First-principles data

- Fe7Pt8Mn [Cmmm]: PBEsol mean atomic volume 13 Å³ per atom
- trigonal MgGe2SiO5 [P3m1], pressurized to 0.5 GPa: r2SCAN+rVV10 mean atomic volume 13 Å³ per atom